DFT results

The reaction O(g) → O(surface) on 4H-SiC(000-1) surface with every top C atom bearing one H, once 6.1 O/nm² have been adsorbed (0.98 nm² supercell) was studied in RPBE//r2SCAN+rVV10 (remark: r2SCAN+rVV10 missed its lab check on metals; a rebuilt layer, which a real surface needn't reach; on the hexagonally stacked one of this polytype's two terraces; this coverage is unstable against its neighbours, or a lower structure was missed), where its mean ΔE_rxn from zero up to this coverage equals -4.91 eV.

Within rev-vdW-DF2//r2SCAN+rVV10, the reaction F(g) → F(surface) on initially bare GaAs(110), after adsorbing 17.7 F per nm² (1.35 nm² cell) (remark: r2SCAN+rVV10 missed its lab check on metals; a rebuilt layer, which a real surface needn't reach) is found to have a mean ΔE_rxn from zero up to this coverage of -4.39 eV.

Within rev-vdW-DF2//r2SCAN+rVV10, the reaction O(surface) + 2 HBr(g) → 2 Br(surface) + H2O(g) on initially bare amorphous Al2O3, after replacing 5.4 O per nm² by 2 Br each (1.11 nm² cell) (remark: not checked against measurements; a rebuilt layer, which a real surface needn't reach; one patch of a glass that a learned potential made; the slab may be too thin) is found to have a mean ΔE_rxn from zero up to this coverage of -0.65 eV and a mean differential reaction energy over the coverage step from 2.7 per nm² to this coverage of -0.01 eV.

Within RPBE//r2SCAN+rVV10, the reaction 1/2 Br2(g) → Br(surface) on Br-covered ZrN(100) at a coverage of 9.5 Br atoms/nm², starting from the clean surface (0.84 nm² supercell) (remark: not checked against measurements) is found to have a mean ΔE_rxn from zero up to this coverage of -1.58 eV and a mean differential reaction energy over the coverage step from 7.2 per nm² to this coverage of -0.65 eV.